DFT results

formula; system; theory; remark; most stable charge state over the full EF range of the a-In3GaZn2O8 bandgap [e]
an O vacancy near the interface of amorphous Al2O3 on amorphous In3GaZn2O8; 4.2 Å into the amorphous Al2O3 from interface 2, at a site bonded to 3 Al; HISS; "one site in one model; shallow levels aren't counted; a lower structure may be missing"; 2
interstitial H atom in the vicinity of the a-HfO2/a-In3GaZn2O8 interface; depth of 0.8 Å in amorphous In3GaZn2O8 from interface 2, 1 O neighbor(s) in charge state +1, 1 In neighbor(s) in charge state -1; r²SCAN; "one site in one model; shallow levels aren't counted"; 1